DFT results

compound & system & functional & remark & result \\
\hline
surface reaction SiHCl3* → SiCl3* + H* on the Ni-terminated δ-Ni2Si(100) surface (axes b < a < c) & - & rev-vdW-DF2 & it probably has a faster way to split & Si-H bond length in the transition state (breaking bond) 2.23 angstrom; transition-state imaginary-mode wavenumber with immobile slab atoms, sign dropped 232 1/cm; net Bader charge on the adsorbate in the activated complex -0.20 e; ZPE correction to Ea,fwd -0.04 eV \\
the reaction Si2H6* → SiH3SiH2* + H* on Ru(0001) precovered with 5.9 O per nm² & 1.02 nm² cell & rev-vdW-DF2 & - & Si-H bond length in the transition state (breaking bond) 2.25 angstrom; transition-state imaginary-mode wavenumber with immobile slab atoms, sign dropped 341 1/cm; net Bader charge on the adsorbate in the activated complex 0.56 e; ZPE correction to Ea,fwd -0.04 eV \\
the reaction SiH2I2* → SiHI2* + H* on Si-terminated C49-TiSi2(021) (axes a < c < b) & - & rev-vdW-DF2 & it probably has a faster way to split; the saddle is mainly another motion than the bond's breaking; further bonds break past the saddle & Si-H bond length in the transition state (breaking bond) 1.57 angstrom; transition-state imaginary-mode wavenumber with immobile slab atoms, sign dropped 64 1/cm; net Bader charge on the adsorbate in the activated complex -0.16 e; ZPE correction to Ea,fwd -0.05 eV \\
the reaction SiH3Cl* → SiH2Cl* + H* on Si-terminated tetragonal MoSi2(112) & - & rev-vdW-DF2 & - & Si-H bond length in the transition state (breaking bond) 1.61 angstrom; transition-state imaginary-mode wavenumber with immobile slab atoms, sign dropped 90 1/cm; net Bader charge on the adsorbate in the activated complex -0.22 e; ZPE correction to Ea,fwd -0.07 eV \\
the reaction SiH2Cl* → SiHCl* + H* on Si-terminated ZrSi2(021) (axes c < a < b) & - & rev-vdW-DF2 & - & Si-H bond length in the transition state (breaking bond) 2.10 angstrom; transition-state imaginary-mode wavenumber with immobile slab atoms, sign dropped 549 1/cm; net Bader charge on the adsorbate in the activated complex -0.66 e; ZPE correction to Ea,fwd -0.10 eV \\
the reaction SiH2F2* → SiHF2* + H* on Si-terminated CoSi2(111) & - & rev-vdW-DF2 & the saddle is mainly another motion than the bond's breaking & Si-H bond length in the transition state (breaking bond) 1.52 angstrom; transition-state imaginary-mode wavenumber with immobile slab atoms, sign dropped 73 1/cm; net Bader charge on the adsorbate in the activated complex -0.02 e; ZPE correction to Ea,fwd -0.03 eV \\
SiH2OC(CH3)(CHC(CH3)(O))(a) → SiHOC(CH3)(CHC(CH3)(O))(a) + H(a) on molybdenum(111) & - & rev-vdW-DF2 & - & Si-H bond length in the transition state (breaking bond) 1.82 angstrom; transition-state imaginary-mode wavenumber with immobile slab atoms, sign dropped 537 1/cm; net Bader charge on the adsorbate in the activated complex -1.73 e; ZPE correction to Ea,fwd -0.06 eV \\
surface reaction SiHI* → SiI* + H* on the Si-terminated IrSi(011) surface (axes b < a < c) & - & rev-vdW-DF2 & the saddle has no imaginary mode on a rigid slab & Si-H bond length in the transition state (breaking bond) 2.37 angstrom; net Bader charge on the adsorbate in the activated complex 0.16 e; ZPE correction to Ea,fwd -0.04 eV \\